{"formula": "HgCu2Au", "sg": "#119", "xc": "DFT (PBEsol)", "V/N [Å3/atom]": 15.0}
{"formula": "B2 NiHf", "sg": "Pm-3m", "xc": "MACE-MPA-0 (machine-learned potential)", "V/N [Å3/atom]": 16.2}
{"formula": "NiTa3W2", "sg": "#123", "xc": "hybrid DFT (HSE06)", "V/N [Å3/atom]": 16.0}
{"formula": "Ni4Zr3Ge2Si2", "sg": "#71", "case": "ε_biax = +1% in the (010) plane", "xc": "DFT (r2SCAN)", "V/N [Å3/atom]": 14.7}
{"formula": "Bi2UO6", "sg": "#164", "case": "ε_biax = +1.5% in the (0001) plane", "xc": "PET-MAD-S 1.6+D3(BJ) (machine-learned potential)", "V/N [Å3/atom]": 14.0}
{"formula": "Ru2CeCP", "sg": "#63", "case": "ε_biax = +1.5% in the (001) plane", "xc": "DFT (r2SCAN)", "V/N [Å3/atom]": 15.2}
{"formula": "LaZrCo2Ge2", "sg": "P-3m1", "xc": "DFT (r2SCAN)", "V/N [Å3/atom]": 18.4}
{"formula": "ordered Cu4Sn0.5Ge0.5", "sg": "#89", "case": "uniaxial strain ε = -0.5% along [110]", "xc": "DFT (PBEsol)", "V/N [Å3/atom]": 13.9}
{"formula": "GaCo2YCa", "sg": "#44", "xc": "vdW-DF-cx", "V/N [Å3/atom]": 17.9}
{"formula": "C3H3ClN2O3", "sg": "#11", "xc": "r2SCAN+rVV10", "V/N [Å3/atom]": 10.9}
{"formula": "Al6Cr6Mn", "sg": "#71", "xc": "PET-OMat-S (machine-learned potential)", "V/N [Å3/atom]": 14.1}
{"formula": "SnZrO4", "sg": "#25", "xc": "DFT (r2SCAN)", "V/N [Å3/atom]": 12.6}